Calculated properties

Sc5Ag4Cd (P4/mmm) was studied in r²SCAN, where its volume equals 20 Å³ per atom. FeAs4 (C2/m) was studied in HSE12s, where its calculated smallest direct gap equals 0.731 eV. Within PBEsol, a neutral Cu vacancy (site 3 of 5) in NiCu7 (P2/m) (32-atom cell, Ni-rich) is found to have a formation energy of 1.6 eV. Within PBEsol, Sc2TiVO6 (R3) (remark: not the ground state) is found to have a largest spin moment on one atom of 1.826 μB. Within HSE06, the (110) ScHf4Zn5 surface (P4/mmm) (6.9 Å thick film) (remark: doubtful: it includes the strain energy of another functional's geometry) is found to have a surface energy of 1.8 J/m². The (11-20) surface of BaCuZn2 (R3m) (6.5 Å film) was studied in PBEsol, where its surface energy equals 0.8 J/m². Within HSE06+D3(BJ), the neutral point defect V_Te in AuTeH (P-1) (36-atom supercell) is found to have a density of states within about 0.4 eV of the Fermi level of 0.099 states/eV per atom. The (110) surface of CaAuZn3 (Cmcm) (15.3 Å film) was studied in r²SCAN, where its work function equals 3.8 eV. Within r²SCAN, the (110) FePtCu2 surface (P4mm) (7.6 Å thick film) is found to have a magnetic moment of 0.9 μB per atom. LiAgCdGeSe3Te (P1) was studied in HSE06, where its volume equals 27 Å³ per atom. Within N12, the (010) K3LaF6 surface (C2/m) (13.3 Å thick film) is found to have a calculated band gap of 5.2 eV. the (100) ZrAsS surface (Immm) (3.6 Å thick film) was studied in r²SCAN+SOC (remark: doubtful: it includes the strain energy of another functional's geometry), where its surface energy equals 1.0 J/m². Within LDA, MgAgZn2 (I-4m2) is found to have a density of states within about 0.2 eV of the Fermi level of 0.247 states/eV per atom and a mean Fermi velocity of 11.14 10⁵ m/s. Within r²SCAN+D3(BJ), the neutral point defect V_P in AuGeP2 (I-42d) (32-atom supercell) is found to have a density of states within about 0.4 eV of the Fermi level of 0.407 states/eV per atom. Zn3SiGe2P6 (C2) was studied in r²SCAN, where its hole mass (harmonic mean over directions) equals 0.233 m_e, its shear modulus (Hill average) equals 56.27 GPa, its Young's modulus (Hill average) equals 139.1 GPa, its energy of mixing from ZnGeP2 and ZnSiP2 in the P-4m2 structure equals -0.524 meV/atom, its Poisson's ratio (Hill average) equals 0.236 and its longitudinal speed of sound in a polycrystal equals 6.433 km/s. Within HSE06, a nanosheet of InSiTeS2 is found to have a hole mass (harmonic mean over directions) of 0.668 m_e. ScMn2Al5 (I4/mmm) was studied in PBEsol+DMFT, where its largest lasting moment of a d shell in the paramagnet equals 2.621 μB and its largest instantaneous moment of a d shell equals 3.012 μB. The point defect C_B (6-fold site) in IrB3 (P6_3/mmc) (site fraction 1/54) was studied in mBEEF (remark: doubtful: it includes the strain energy of another functional's geometry), where its substitution energy equals 2.4 eV. The point defect Sb_S in K2WO3S (P-1) (site fraction 1/4) was studied in r²SCAN, where its net spin moment of the cell equals 1 μB and its largest spin moment on one atom equals 0.343 μB. Within r²SCAN+rVV10, the (010) AgCoF4 surface (Cmmm) (7.2 Å thick film) (remark: not the ground state; doubtful: it includes the strain energy of another functional's geometry) is found to have a surface energy of 0.3 J/m². CaMg2ZnN (P4/mmm) was studied in PBEsol (remark: doubtful: the cell and its end members may not have kept one structure), where its energy of mixing from Ca3ZnN and Mg3ZnN in the Pm-3m structure equals 23.46 meV/atom. Within mBEEF, Mo6PtAl (P-4m2) is found to have a density of states within about 0.4 eV of the Fermi level of 0.744 states/eV per atom. The (11-20) surface of Au3Cu (R-3m) (4.3 Å film) was studied in EAM (force field), where its surface energy equals 1.3 J/m². The point defect Si_As (4-fold site) in LaIrRhAs2 (Cmme) (site fraction 1/12) was studied in r²SCAN, where its lattice constant a equals 6.126 Å, its lattice constant b equals 6.148 Å, its lattice constant c equals 9.896 Å, its mean distance from the doped site to its 4 nearest neighbours equals 2.415 Å and its change in volume per atom equals -0.587 %.